DFT results

According to r²SCAN, Cs12Zr6AsF33 [P1] has an electronic dielectric constant of 2.57, a frequency of the lowest-lying optical mode of 18 cm⁻¹, a max. Gamma-point phonon frequency (incl. LO/TO splitting) of 579 cm⁻¹, a maximum principal value of the zirconium Born effective charge tensor of 6.91 e and a highest principal index of refraction of 1.71. At the r²SCAN level, Tl3InCl4 [Pmm2] shows an electronic dielectric constant of 5.10. At the HSE level, NaZnP [P4/nmm] shows an electronic dielectric constant of 7.63, a minimum optical phonon frequency at q = 0 of 120 cm⁻¹ and a max. Gamma-point phonon frequency (incl. LO/TO splitting) of 325 cm⁻¹. At the r²SCAN level, RbNa2B3O6 [Cc] shows an electronic dielectric constant of 2.31, a frequency of the lowest-lying optical mode of 50 cm⁻¹, a max. Gamma-point phonon frequency (incl. LO/TO splitting) of 1561 cm⁻¹ and a Pekar factor 1/ε∞ − 1/ε_0 of 0.261. At the r²SCAN level, SrHf4(PO4)6 [R-3] shows an electronic dielectric constant of 2.79, a minimum optical phonon frequency at q = 0 of 44 cm⁻¹ and a max. Gamma-point phonon frequency (incl. LO/TO splitting) of 1241 cm⁻¹. At the r²SCAN level, NbP3O10 [P-1] shows an electronic dielectric constant of 2.62, a minimum optical phonon frequency at q = 0 of 66 cm⁻¹ and a max. Gamma-point phonon frequency (incl. LO/TO splitting) of 1388 cm⁻¹. At the r²SCAN level, potassium hexafluoroplumbate(IV) (K2PbF6) [P31c] shows an electronic dielectric constant of 2.16, a minimum optical phonon frequency at q = 0 of 44 cm⁻¹, a max. Gamma-point phonon frequency (incl. LO/TO splitting) of 517 cm⁻¹ and an average frequency ω_avg of the polar lattice vibrations of 116 cm⁻¹. At the r²SCAN level, magnesium difluoride (MgF2) [C2/m] shows an electronic dielectric constant of 1.79. Experimentally, MgF2 (rutile, P42/mnm) has an electronic permittivity of 1.91. At the r²SCAN level, MoSI [F-43m] shows an electronic dielectric constant of 8.50, a minimum optical phonon frequency at q = 0 of 87 cm⁻¹, a max. Gamma-point phonon frequency (incl. LO/TO splitting) of 452 cm⁻¹ and a Pekar factor 1/ε∞ − 1/ε_0 of 0.0048. At the r²SCAN level, lead chloroiodide (PbICl) [P-62m] shows an electronic dielectric constant of 6.98. According to r²SCAN, Rb2I6BrCl [P1] has an electronic dielectric constant of 4.16. According to r²SCAN, Na2MgGeS4 [Pc] has an electronic dielectric constant of 4.25.